DFT results

[r2SCAN+rVV10] InNaSb2 (P-421m): density = 4.48 g/cm³, cohesive energy = 2.58 eV/atom
[PBEsol] Ta3BaS7 (P-6) (remark: the magnetic order is undecided): largest atomic moment = 0.36 μB, magnetisation = 0.00 T, size of the spin polarisation at Fermi level = 0.00 %, lead of parallel spins over the best other order = -2 meV per magnetic atom
[r2SCAN] PaC2 (protactinium dicarbide) (I4/mmm): density = 10.58 g/cm³, energy above competing phases = 17 meV/atom, cohesive energy = 7.58 eV/atom, states at Fermi level = 0.79 per eV per atom
[Ziman's formula (on r2SCAN's electron-phonon coupling, with PBEsol's spin-orbit correction)] Zn2Ta (Fd-3m), spin-orbit: if heavy: rise of the phonon-limited resistivity with temperature at 300 K in r2SCAN, with any correction for spin-orbit coupling = 0.359 % per K
[r2SCAN] ScY5La6O18 (P21/c): bulk modulus = 147 GPa
[Boltzmann equation in r2SCAN] Cs3RbPb2Si2 (P-42c), temperature: 300: mean lattice thermal conductivity in r2SCAN at 300 K = 0.14 W/(m K), lattice thermal conductivity in its worst direction at 300 K by the Boltzmann equation in r2SCAN = 0.13 W/(m K), ratio of the best direction's lattice thermal conductivity to the worst's at 300 K by the Boltzmann equation in r2SCAN = 1.10, mean width of the phonons, as a share of their frequency, at 300 K by the Boltzmann equation in r2SCAN = 7.21 %, share of the lattice thermal conductivity that is tunnelling between modes at 300 K by the Boltzmann equation in r2SCAN = 68.11 %
[r2SCAN] Al6Tl8Si6O24ClF (P23): magnetic moment = 0.00 μB/atom
[r2SCAN+U] KCuO2 (potassium cuprate(III)) (Cmcm): formation energy = -1.06 eV/atom
[r2SCAN+rVV10] PbRbAt3 (R3c): volume = 50.0 Å³/atom
[r2SCAN] AgMg2Li (Fm-3m): calculated band gap = 0.00 eV
[r2SCAN] Pt2Co5 (C2/m): formation energy = -0.07 eV/atom
[r2SCAN] KMgPO4 (P21): largest coupling of a longitudinal thickness vibration = 3.1 %, largest longitudinal piezoelectric strain coefficient = 10.9 pC/N, largest longitudinal piezoelectric stress coefficient = 0.49 C/m², largest transverse coefficient e31,f of a clamped film = 0.62 C/m², largest longitudinal piezoelectric voltage coefficient = 151.9 mV m/N, largest harvesting figure e31,f²/ε = 5.9 GPa
[PBEsol] Pd2LiAs (331) (Fm-3m): work function = 3.90 eV
[PET-OMAD, anharmonic (SCPH), static frequency at 300 K, on a structure that the potential relaxed and DFT didn't] Sc2ZnB6 (P6/mmm), temperature: 300: static frequency of the lowest optical mode at Γ at 300 K by SCPH in a learned potential = 98 cm⁻¹
[PBEsol+U] Nb3FeBa2Rb2O12 (R3m) (remark: without LO-TO splitting): highest zone-center phonon = 818 cm-1
[r2SCAN] BeAl2SiN4 (I-4): shear modulus = 152 GPa, Young's modulus = 372 GPa
[HSE06] Cs2TlGaTe4 (C2): calculated least direct gap = 1.92 eV, calculated band gap with spin-orbit coupling = 1.46 eV
[Boltzmann equation in PET-MAD, on a structure that the potential relaxed and DFT didn't] SrHfGeO5 (C2/c), temperature: 300: share of the lattice thermal conductivity that is tunnelling between modes at 300 K by the Boltzmann equation in a learned potential = 13.39 %, share of the heat-carrying phonons' scattering that is by four-phonon collisions at 300 K by the Boltzmann equation in a learned potential = 7.6 %, free path beyond which half of the heat is carried at 300 K by the Boltzmann equation in a learned potential = 10.8 nm, lattice thermal conductivity along a at 300 K by the Boltzmann equation in a learned potential = 2.79 W/(m K), lattice thermal conductivity along b at 300 K by the Boltzmann equation in a learned potential = 2.97 W/(m K), lattice thermal conductivity along c at 300 K by the Boltzmann equation in a learned potential = 2.12 W/(m K)
[DD-r2SCANH with spin-orbit coupling] Ge2Po3O10 (P-1): excess of the least direct gap over the band gap by DD-r2SCANH = 0.12 eV
[HSE06] 24R-carborundum (R3m): complexity factor of the holes in HSE06 = 2.1, hole mass in HSE06, in the lightest direction = 1.13 mₑ, hole mass in HSE06, in the heaviest direction = 1.72 mₑ, least vertical distance from the holes' band to the next, near its edge, in HSE06 = 0.01 eV, assured complexity factor of the holes in HSE06 = 2.1, assured density-of-states mass of the holes in HSE06 = 2.08 mₑ
[r2SCAN] MoNb4Ti2Hf (R-3m): formation energy = 0.00 eV/atom
[PBEsol] V2NbBi2RbCs2O12 (C2/c): bulk modulus = 38 GPa
[r2SCAN+U] InNi2YO7 (P4122): formation energy = -1.75 eV/atom
[r2SCAN] TlBa2PbO6 (C2/m): volume = 15.8 Å³/atom
[r2SCAN+rVV10] luzonite-type In0.75Ga0.25As (P-43m): formation energy = -0.37 eV/atom
[r2SCAN] ordered Hf0.5Ti0.5O2 (I41/amd) (remark: without LO-TO splitting): highest zone-center phonon = 928 cm-1
[phonons alone in r2SCAN, at 300 K] Ga4BeNiNa2As3 (R3m), spin-orbit: if heavy: phonon-limited resistivity at 300 K in r2SCAN, with any correction for spin-orbit coupling = 28.50 μΩ cm, mean free path of electrons at 300 K in r2SCAN, with any correction for spin-orbit coupling = 19.9 nm
[r2SCANh] MgWO4 (C2/m): electronic permittivity = 3.72, lowest optical vibration at Γ = -87 cm⁻¹, highest vibration at Γ, with the longitudinal shift = 1058 cm⁻¹
[r2SCAN+U] LaCuO3 (Cmce), no spin: formation energy = -2.25 eV/atom
[r2SCAN] Ni5O6 (R-3m): largest atomic moment = 1.58 μB, magnetisation = 0.00 T, lead of parallel spins over the best other order = -140 meV per magnetic atom
[phonons at Γ and the response to a field (r2SCAN+rVV10)] CeBa3Se7 (Imm2): static permittivity, as AMSET was given it = 14.3, polar phonon's effective energy = 20 meV
[a learned potential, harmonic, on a structure that the potential relaxed and DFT didn't] Au (gold) (Cmcm): lowest optical phonon at Γ (negative if imaginary) by a learned potential = 13 cm⁻¹, highest phonon at Γ without the LO shift by a learned potential = 162 cm⁻¹, lowest phonon among the waves that double the cell (negative if imaginary) by a learned potential = 8 cm⁻¹, most imaginary phonon (negative, or 0 if there is none) by a learned potential = 0 cm⁻¹, top of the phonon spectrum by a learned potential = 162 cm⁻¹, mean phonon frequency by a learned potential = 96 cm⁻¹